intermetallic Sr4ZnAu (P4/mmm, tetragonal) was studied in MACE-MPA-0 (machine-learned potential), where its shear modulus (Hill average) equals 6.81 GPa, its Young's modulus (Hill average) equals 18.39 GPa, its elastic constant C11 equals 30.32 GPa, its elastic constant C12 equals 24.30 GPa, its elastic constant C13 equals 7.20 GPa and its elastic constant C33 equals 46.24 GPa.